Simulation summary

formula	space group	system	theory	remark	result
amorphous GaZnO_x (Ga/Zn = 1/1)	-	O atom (bonded to 3 Ga; 2.98 Å from the defect) at an O vacancy (charge 0; the missing O was bonded to 2 Ga and 1 Zn; nearest metals Ga at 1.4 Å, Zn at 1.8 Å, Ga at 2.0 Å, Zn at 3.1 Å and Zn at 3.2 Å)	r2SCAN meta-GGA	such values missed their lab check; a learned potential made the glass	C_Q(¹⁷O) 5.97 MHz; electric-field-gradient (EFG) asymmetry η 0.18
α-quartz GeO<sub>2</sub>	P3<sub>1</sub>21, No. 152	Ge vacancy defect, spin-polarized, total moment 0 μB at charge state 0 and 1 μB at charge state -1, not the lowest-energy structure but a metastable one at charge state 0	HISS	it has rearranged away from the named sites; one charge is never the lowest (negative U)	mass-weighted displacement ΔQ between charge states 0 and -1 19.30 amu^½ Å; largest atomic displacement between the 0 and -1 charge states 1.74 Å
AlH(CH<sub>3</sub>)<sub>2</sub> on RuAl(100), Al termination, precovered with 3.1 (Cp) per nm²	-	supercell area of 1.61 nm²	r2SCAN+rVV10//rev-vdW-DF2	the same calculation in rev-vdW-DF2 missed its lab check on clean surfaces; an adsorbed state may be short-lived	adsorption energy E<sub>ads</sub> (negative = bound) -1.14 eV
gaseous Ru(EtCp)Et(CO)2	-	name: dicarbonyl(ethyl)(ethylcyclopentadienyl)ruthenium	binary-encounter-Bethe (BEB) theory on G0W0 levels//ωB97X-D3(BJ)	not checked against measurements	electron-impact ionization rate constant (Maxwellian EEDF, T<sub>e</sub> = 2 eV) 1.3e-15 m³/s; electron-impact ionization rate constant (Maxwellian EEDF, T<sub>e</sub> = 3 eV) 8.9e-15 m³/s; electron-impact ionization rate constant (Maxwellian EEDF, T<sub>e</sub> = 5 eV) 5.2e-14 m³/s; electron-impact ionization rate constant (Maxwellian EEDF, T<sub>e</sub> = 10 eV) 2.6e-13 m³/s
GaAs (F-43m) with F on 6.25% of the As sites (1.4×10²¹ cm⁻³)	-	non-SOC calculation, ordered array of charge-neutral dopants, local symmetry C<sub>2v</sub>, undoped lattice constants from r2SCAN	LAK on r2SCAN geometries	not checked against measurements; the host is distorted throughout the cell; other states lie between the host-like edges	calculated gap between occupied and unoccupied bands of the doped supercell at the sampled k-points 1.178 eV
cubic Sc<sub>2</sub>O<sub>3</sub>	Ia-3, No. 206	H–Zr complex (H<sub>i</sub>–Zr<sub>Sc</sub>), defect charge 0, C1 point symmetry	r2SCAN meta-GGA	-	H–Zr bond length at the defect (80-site supercell, single k-point) 2.015 Å; net μ<sub>spin</sub> 0 μB
atomic Cl adsorbed on Si-terminated tetragonal MoSi2(112) precovered with 4.0 PF3 per nm²	-	1.24 nm² cell	rev-vdW-DF2	the surface itself rearranges; the layer rearranges into a lower form than its reference; an adsorbed state may be short-lived; the layer has a lower arrangement that the search missed; the search may have missed a lower arrangement of the layer	closest Cl(ads)–Si(surf) contact 2.11 Å
amorphous InGaZnO_x (In/Ga/Zn molar ratio 4/1/1)	-	O atom (bonded to 1 In, 1 Ga and 1 Zn at 1.82 to 2.10 Å), defect-free quenched configuration #5	r2SCAN with semicore states	such values missed their lab check; a learned potential made the glass	C_Q(¹⁷O) 4.68 MHz
bare Co(0001)	-	reaction AlHMe2 → AlMe2* + H* (dissociative adsorption), 0.84 nm² cell	r2SCAN+rVV10	this method missed its lab check on barriers; no saddle was found	reaction barrier referenced to the starting point of the path 0.00 eV
reaction Ir(EtCp)(chd)* → Ir(EtCp)* + chd* on Ir(111) precovered with 3.7 NH per nm²	-	1.61 nm² cell, chd: 1,3-cyclohexadiene	r2SCAN+rVV10//rev-vdW-DF2	the same calculation in rev-vdW-DF2 missed its lab check on clean surfaces' barriers; the layer has a lower arrangement that the search missed; the search may have missed a lower arrangement of the layer; the clean surface's value is doubtful; DFT didn't follow the whole path; it binds differently on the clean surface	TS energy shift, covered minus clean surface, gas-referenced 1.55 eV
α-cristobalite SiO<sub>2</sub>(101) with a single-silanol density of 4.9 nm⁻²	-	band of the C-C stretch of CH3 bonded to C (mixed with the rock of CH3 bonded to C; antisymmetric N-C stretch of CH2 bonded to C and N; the 3rd highest in wavenumber of 3 such; one mode per cell) at the reacting site after the step O-H* + SiMe3(NEt2) → O-SiMe2(NEt2)* + CH4, 1.6 nm² surface cell	r2SCAN+rVV10	the product may have lower forms	average interatomic distance in the bonds that stretch 1.522 Å; bond-parallel Cartesian force constant k<sub>∥</sub> between the two bonded atoms 18.2 eV/Å²; relative weight of the specified vibration in the band 31 %
ferroelectric orthorhombic HfO<sub>2</sub>	-	vacancy–Ti complex (Vac<sub>O</sub>–Ti<sub>Hf</sub>), charge -2, spin 1, on the O site with 4 Hf at a mean 2.18 Å, about C1 symmetry, nucleus: Ti with 6 O at 2.19 to 2.36 Å, part of the defect and with the most spin	r2SCAN on HSE06 geometries	the electron may be partly the host's own	spin-up minus spin-down electron count in the atom's Voronoi cell 1.554 electrons
amorphous InGaZnO_x (In/Ga/Zn molar ratio 3/1/2)	-	O atom (bonded to 1 In, 1 Ga and 2 Zn; 2.72 Å from the defect) at an O vacancy holding one H (charge -1; as H on metal; the missing O was bonded to 1 In and 3 Zn; nearest metals Zn at 1.7 Å, Zn at 1.9 Å, In at 2.0 Å, Zn at 2.1 Å and Zn at 3.3 Å)	r2SCAN meta-GGA	not checked against measurements; a learned potential made the glass; it may ionize in a larger cell; metals trap two of the electrons, and in HSE06 such forms are almost never as stable as charge +1; without the cell's charged background, about 0.2 eV higher per unit of positive charge; with the core hole its sign may differ	initial-state O 1s core-level binding energy shift relative to the O average in the defect-free film 0.08 eV; initial-state ΔBE(O 1s) vs. the same atom without the defect 0.24 eV
vacuum-separated Hf<sub>0.5</sub>Zr<sub>0.5</sub>O<sub>2</sub> (101) slab containing 8 cation planes and constructed from the non-centrosymmetric orthorhombic structure (space group Pca2_1)	-	unpassivated surfaces, -3% equibiaxial strain, polar direction c, Hf and Zr ordered in alternate layers	r2SCAN+rVV10	not checked against measurements; it may have no barrier to the lower form; only metastable	relative polar displacement (film center/bulk, along P<sub>bulk</sub>) 61 %; mid-film cation–anion polar displacement (in-plane magnitude) 0.205 Å; polar cation shift u<sub>⊥</sub> w.r.t. anions (film center, toward the + face) 0.064 Å
orthorhombic TiSi	Pnma, No. 62	Mo<sub>i</sub> migration, lattice constants b < c < a	r2SCAN meta-GGA	-	Bader atomic charge of molybdenum in the transition-state configuration -0.50 e; magnetic moment of Mo at the transition state 0 μB; saddle-point relaxation volume 25.2 Å³; shortest Mo-Ti interatomic distance at the saddle point 2.05 Å; shortest Mo-Si interatomic distance at the saddle point 2.33 Å
the aqueous cleavage of the Ge-N bond of GeF3-NH2 (a cluster model of the oxidised surface of a nitride of Ge) by OH⁻	-	3 further explicit waters, etchant at 1 mol/L, associative path	ωB97M-V/SMD//B3LYP-D4	this method missed its lab check; in ωB97M-V/SMD it lies below a neighboring minimum, so is no barrier from that side	free energy of the second transition state (formation of the Ge–O bond) relative to the isolated reactants at 25 °C -70.2 kJ/mol